Simulation summary

Task: estimate the TASK result for D011 Al3Ni (remark: not checked against measurements).
Answer: ballistic-limit conductance per cross-sectional area, current crossing the (111) plane 0.465 ×10¹⁵ S/m² and direction-averaged specific Sharvin conductance 0.472 ×10¹⁵ S/m²

Task: estimate the rev-vdW-DF2 result for the band of the rock of CH3 bonded to N (mixed with the antisymmetric N-C stretch of CH3 bonded to N; the 2nd highest in wavenumber of 4 such; 13 modes per cell) at the reacting site after the step Hf(NMe2)4 → Hf(NMe2)3* + NMe2* on adsorbate-free Ru(0001) (cell covering 1.0 square nanometres) (remark: not checked against measurements; the product may have lower forms).
Answer: per-cell infrared absorption intensity for light polarized normal to the surface 4.9 km/mol